Computed values

## Au7CdInGa2 (C2)
PBEsol results
volume: 19 Å³ per atom